Calculated properties

Within HSE06 on r2SCAN geometries, an O atom (bonded to 2 In and 1 Zn; 3.28 Å from the defect) at an O vacancy holding two H (charge +2; as one H on metal and a hydroxyl; the missing O was bonded to 3 In and 1 Zn; nearest metals Zn at 1.9 Å, In at 2.2 Å, In at 2.2 Å, In at 2.7 Å and Zn at 3.3 Å) in indium zinc oxide (amorphous, 1 In per 1 Zn) (remark: such values missed their lab check; a learned potential made the glass; the structure isn't a minimum in HSE06) is found to have a NQCC C_Q for ¹⁷O of 4.56 MHz.